Simulation summary

## MoW2Si6 (C222), (001)-oriented surface, 13.3 Å film
WC results
remark: doubtful: it includes the strain energy of another functional's geometry
surface energy σ: 2.18 J m⁻²

## GeSi3 (Pm)
r2SCAN results
calculated largest energy gap near the Fermi level: 0.692 eV
calculated HOMO-LUMO energy gap ΔE_HL: 0.692 eV

## TiSi2O6 (C222), substitutional antimony on the silicon site, 25% Sb
HSE06 results
remark: doubtful
net spin magnetisation per cell: 1 μ_B

## TaNaO3 (R-3)
r2SCAN results
ω_max(Γ) of the simulation cell: 797.1 1/cm